| Formula | Space group | Theory | Energy of mixing from BP and BAs in the P63mc structure [meV/atom] |
|---|---|---|---|
| B₂AsP | Pmc2₁, No. 26 | PET-MAD-S 1.6 (machine-learned potential) | 15.35 |